Calculated properties

| Formula | Symmetry | System | Method | Remark | Result | expt. |
|---|---|---|---|---|---|---|
| SnNb3O8 | P2 | - | DFT (PBEsol) | - | ΔEf -2.44 eV per atom | - |
| In3Ga4P5As2 | R3m | under biaxial strain of +3% in the (0001) plane, other dimensions fixed | hybrid DFT (HSE06) | - | calculated bandgap energy 0.76 eV | - |
| PdCoFe10 | C2/m | under uniaxial strain of -2% in the [010] direction | DFT (r2SCAN) | - | electronic DOS in a window of about ±0.4 eV centered on the Fermi energy 0.531 states/eV per atom; spin polarization near EF -51.63 %; largest local spin magnetic moment μ_spin 3.014 μ_B; total energy per atom referenced to zero strain 2.198 meV atom⁻¹; uniaxial normal stress (compression negative) -3.108 GPa | - |
| In2Al4N3P3 | P3m1 | - | hybrid DFT (HSE06) | doubtful: it includes the strain energy of another functional's geometry | ΔEf -0.45 eV per atom | - |
| LiNi5P | P4/mmm | under uniaxial strain of +4.5% in the [110] direction | DFT-LDA | - | electronic DOS in a window of about ±0.2 eV centered on the Fermi energy 1.175 states/eV per atom; largest local spin magnetic moment μ_spin 0.000 μ_B | - |
| trigonal NbLiO3 | - | - | DFT (r2SCAN) | - | ΔEf -2.72 eV per atom | formation enthalpy -1365.2 kJ/mol, or -2.8299 eV/atom (hexagonal, 298 K) |
| Y2IrCo3 | R-3m | - | PBEsol+DMFT | - | largest lasting magnetic moment of any d shell in the paramagnetic regime 0.514 μ_B; maximum instantaneous local moment of a d shell 1.542 μ_B; mass enhancement m*/m 1.823 | - |
| Sr3SiH2 | Cmcm | - | DFT (PBEsol) | - | compression modulus 31 GPa | - |
| GaFe5Ti4 | P4/mmm | - | PET-OMat-S (machine-learned potential) | - | elastic stiffness constant C44 79.37 GPa; Hill-averaged Poisson ratio 0.270; isotropic aggregate VP 6.545 km s⁻¹; transverse wave speed cT in a polycrystalline solid 3.674 km s⁻¹; Debye temperature derived from elastic moduli 521.8 K | - |
| Na3TeF | Pm-3m | +0.5% biaxial strain parallel to (001) | hybrid DFT (HSE06) | doubtful | hole conductivity effective mass (directional harmonic mean) 0.764 m₀ | - |
| Pd7Pt3Fe2 | C2/m | [010]–[100] shear strain: +1.8% | DFT-LDA | - | electronic DOS in a window of about ±0.4 eV centered on the Fermi energy 1.131 states/eV per atom; spin polarization near EF -23.42 %; largest local spin magnetic moment μ_spin 3.135 μ_B | - |
| MoTi | Fd-3m | - | DFT (r2SCAN) | - | mean atomic volume 15.9 Å³/atom | - |
| PtTi3S8 | P-3m1 | - | rev-vdW-DF2 | - | electronic DOS in a window of about ±0.4 eV centered on the Fermi energy 0.263 states/eV per atom | - |
| Bi2Tl2Ca | I4/mmm | - | DFT (PBEsol) | - | ΔEf -0.24 eV per atom | - |
| ordered In1.25Al0.75NAs | R3m | - | DFT (r2SCAN) | - | electronic DOS in a window of about ±0.4 eV centered on the Fermi energy 0.064 states/eV per atom | - |
| NbZr2B4 | Immm | - | hybrid DFT (HSE06) | - | calculated bandgap energy 0.00 eV | - |
| IrCuO4 | Cmmm | - | vdW-DF | doubtful | ΔEf -0.85 eV per atom | - |
| PtTiS4 | P2/m | - | vdW-DF-C09 | doubtful: it includes the strain energy of another functional's geometry | ΔEf -1.02 eV per atom | - |
| ordered Hf3Al0.5Ga0.5N | Amm2 | - | DFT (r2SCAN) | - | density ρ 12.12 g cm⁻³; mean nearest-neighbor separation 2.351 Å; a-axis length 8.754 Å; lattice parameter b 3.316 Å; unit-cell parameter c 11.29 Å; mean Hf-site bond distance (CN = 2) 2.241 Å | - |
| CoAg4Cu3 | P3m1 | - | DFT (r2SCAN) | - | mean atomic volume 14.5 Å³/atom | - |
| CaInLaTe3 | Cmcm | - | hybrid DFT (HSE06) | - | calculated lowest direct band-gap energy E_dir 2.075 eV | - |
| TiAu4 | I4/m | +1% biaxial strain in the (001) plane | r2SCAN+rVV10+SOC | doubtful: the average over energy may be far from the value at the Fermi level itself, and can even change the other way | electronic DOS in a window of about ±0.2 eV centered on the Fermi energy 0.565 states/eV per atom | - |
| CmPt2 | Fd-3m | at 12 GPa | DFT (PBEsol) | - | lowest ω_opt(Γ) (< 0 if imaginary) 48.66 cm⁻¹ | - |
| CuAg2Li3 | Amm2 | - | MACE-MPA-0 (machine-learned potential) | - | mean atomic volume 15.8 Å³/atom | - |